Crystal	Symmetry	System	Functional	Work function [eV]
AuCu(110)	Pm-3m	4.3 Å thick layer	DFT (LDA)	5.36
Nb5W4Mo	P4/mmm	(101) surface, 12.6 Å film	DFT-PBEsol	3.96
ordered W0.4Mo0.6(110)	I4/mmm	4.4 Å thick layer	r2SCAN+SOC	4.54
HfGaAl(100)	P4/nmm	5.8 Å thick layer	r2SCAN+SOC	4.14